First-principles data

TiWNbC3 (P3m1) was studied in r2SCAN, where its lowest optical phonon frequency at Γ (imaginary shown as negative) equals 97.54 cm-1.

ReB2 (R-3m) was studied in mBEEF, where its electronic DOS in a window of about ±0.2 eV centered on the Fermi energy equals 0.299 states/eV per atom.

Na2MoF5 (P4/mmm) was studied in PBEsol (remark: not the ground state; without LO-TO splitting), where its maximum zone-center phonon frequency (no LO-TO splitting) equals 633 cm-1.

ordered Ca$_2$NCl$_{0.5}$I$_{0.5}$ (P$\bar{6}$m2, #187) (-3% uniaxial strain along [11-20]) was studied in PBEsol, where its lowest optical phonon frequency at Γ (imaginary shown as negative) equals 63.26 cm-1.

ReMoS$_3$Te (P3m1, #156) (at 1.5 GPa) was studied in HSE06+D3(BJ), where its electronic DOS in a window of about ±0.2 eV centered on the Fermi energy equals 0.268 states/eV per atom.

SrPtGe$_2$Si (I4mm, #107) was studied in r2SCAN, where its phonon-limited basal-plane resistivity at 300 K equals 18.33 micro-ohm cm, its phonon resistivity ρ$_{ph}$ parallel to c at T = 300 K equals 24.54 micro-ohm cm, its dimensionless electron–phonon coupling λ$_{el}$-ph equals 0.472 and its electronic mean free path ℓ at 300 K equals 8.607 nm.

SrCoF6 (R-3m) was studied in PBEsol (remark: doubtful; without LO-TO splitting), where its maximum zone-center phonon frequency (no LO-TO splitting) equals 614 cm-1.

K$_3$BiSe$_4$ (C2/m, #12) (on the lattice of Ag3BiSe4) was studied in HSE06, where its electronic DOS in a window of about ±0.2 eV centered on the Fermi energy equals 0.135 states/eV per atom.